## amorphous InGaZnO4 of low density (5.53 g/cm³), O atom (bonded to 2 In and 1 Ga at 1.86 to 2.10 Å) (the lower in coupling of 2 such), defect-free, quenched sample 7
r2SCAN results
remark: such values missed their lab check; a learned potential made the glass
C_Q(¹⁷O): 4.69 MHz
EFG tensor asymmetry: 0.39